At the HISS level, (N$_2$)_i in a-InGaZnO$_4$ (3 K/ps quench) (Fermi level at the CBM, referenced to gas-phase N$_2$) (remark: a learned potential made the glass; not checked against measurements; without dispersion) shows a SD of E$_f$ over sites next to voids (q = 0) of 0.26 eV.